Simulation summary

crystal & space group & system & functional & remark & result \\
\hline
B-Nb$_2$O$_5$ & - & Sr substituting for Nb & HSE06 & the host's gap is unsure & ε(+1/+3) − E$_v$ 1.17 eV; E$_c$ − ε(+1/+3) 2.92 eV; ε(-3/-1) − E$_v$ 1.88 eV; E$_c$ − ε(-3/-1) 2.20 eV \\
monoclinic ZrO$_2$ & P2$_1$/c, no. 14 & Zn substituting for Zr, M$_{tot}$ = 0 μ_B at q = 0, M$_{tot}$ = 1 μ_B at q = -1 & HISS & one charge is never the lowest (negative U); this method missed its lab check & ε(-1/0) − E$_v$ 2.28 eV; E$_c$ − ε(-1/0) 3.86 eV \\
Al4 As1 Sb3 & P$\bar{4}$3m, no. 215 & Ca substituting for Al, alloy with an ordered atomic arrangement & HSE06 & not converged with the cell's size; spin-orbit coupling matters here, and is left out; not checked against measurements & ε(-1/0) − E$_v$ 0.18 eV; E$_c$ − ε(-1/0) 1.25 eV \\
wurtzite AlN & P63mc & Zr on Al's site next to Zr on Al's site, in its lowest form at each charge & r²SCAN & the spin is unsure; not checked against measurements & ε(-1/0) − E$_v$ 4.21 eV; dε(0/-1)/dP, referenced to the VBM 5 meV/GPa; pressure derivative of the (0/-1) level depth below the conduction-band minimum 37 meV/GPa \\
HfZrO4 & P-1 & W on Hf's site, an ordered alloy & r2SCAN with HSE06 band edges & spin-orbit coupling matters here, and is left out; less sure for a partly filled d or f shell; a charge may not be stable; the carriers may be the host's own; the host's gap may be too narrow & ε(-4/-2) − E$_v$ 5.21 eV; E$_c$ − ε(-4/-2) 0.17 eV \\
monoclinic Ga$_2$O$_3$ & - & P substituting for O, O site with 4 Ga ligands, mean bond length 2.01 Å, net spin moment 1 μB when the charge is +4 and 0 μB when it is +3 & HISS & it has rearranged away from the named sites; one charge is never the lowest (negative U); the same atoms are lower as another defect; an unsure charge correction; this method missed its lab check & ε(+3/+4) − E$_v$ 2.13 eV; E$_c$ − ε(+3/+4) 3.27 eV \\
N2 O1 Si2 & Cmc2$_1$, no. 36 & Ti substituting for Si, M$_{tot}$ = 1 μ_B at q = -1, M$_{tot}$ = 2 μ_B at q = -2 & DD-r2SCAN & one charge is never the lowest (negative U) & ε(-2/-1) − E$_v$ 7.28 eV; E$_c$ − ε(-2/-1) 0.77 eV \\
β-Si3N4 & P63/m & Ge on Si's site next to interstitial H, net spin 1 μB at charge -2 and 0 μB at charge -3, in a metastable form at charge -3 & HSE06 & it has rearranged away from the named sites; one charge is never the lowest (negative U); the pair isn't bound at some charges & ε(-3/-2) − E$_v$ 5.75 eV; E$_c$ − ε(-3/-2) 0.01 eV \\
cubic Sc2O3 & Ia-3 & F on O's site next to N on O's site, in its lowest form at each charge & DD-r2SCAN & not checked against measurements & ε(-1/0) − E$_v$ 6.20 eV; dε(0/-1)/dP, referenced to the VBM 21 meV/GPa; pressure derivative of the (0/-1) level depth below the conduction-band minimum -12 meV/GPa \\
cubic ZnTe & - & Te monovacancy adjacent to a Te monovacancy, global-minimum configuration found for each charge state & r²SCAN & the pair may not be bound; one charge would lose its carrier to a band; not checked against measurements & ε(+2/+4) − E$_v$ -0.13 eV; dε(+4/+2)/dP, referenced to the VBM -153 meV/GPa; pressure derivative of the (+4/+2) level depth below the conduction-band minimum 254 meV/GPa \\
CaF2 & Fm-3m & La on Ca's site, net spin 0 μB at charge +1 and 1 μB at charge 0 & HISS & this method missed its lab check & ε(0/+1) − E$_v$ 9.55 eV; E$_c$ − ε(0/+1) 1.05 eV \\
Mg1 Se8 Zn7 & F$\bar{4}$3m, no. 216 & C substituting for Mg, alloy with an ordered atomic arrangement & HSE06 & the host's gap may be too narrow & ε(+1/+2) − E$_v$ 0.98 eV; E$_c$ − ε(+1/+2) 1.51 eV; ε(0/+1) − E$_v$ 1.67 eV; E$_c$ − ε(0/+1) 0.83 eV \\
diamond-cubic Ge & - & Bi substitutional adjacent to a C substitutional, M$_{tot}$ = 0 μ_B at q = +1, M$_{tot}$ = 1 μ_B at q = 0 & DD-r2SCAN & - & ε(0/+1) − E$_v$ 0.34 eV; E$_c$ − ε(0/+1) 0.36 eV \\
zinc-blende ZnSe & F$\bar{4}$3m, no. 216 & Se monovacancy, M$_{tot}$ = 0 μ_B at q = +2, M$_{tot}$ = 1 μ_B at q = +1 & r²SCAN & one charge is never the lowest (negative U); this method missed its lab check & ε(+1/+2) − E$_v$ 1.51 eV; E$_c$ − ε(+1/+2) 0.37 eV \\
alpha-quartz SiO2 & P3221 & P on Si's site next to interstitial H, net spin 0 μB at charge +2 and 1 μB at charge +1 & HSE06 & it has rearranged away from the named sites; one charge is never the lowest (negative U); the pair isn't bound at some charges & ε(+1/+2) − E$_v$ 3.83 eV; E$_c$ − ε(+1/+2) 3.99 eV \\
excess Zr atom in non-crystalline HfO$_2$ & - & ground-state site in each structural model, averaged over models & r2SCAN+rVV10 on r2SCAN geometries & not checked against measurements; a learned potential made the glass; charge or spin leaves the guest in some cells; a charge between them is left out, as it didn't stay on the guest & ε(+1/+3) − E$_v$ 3.36 eV \\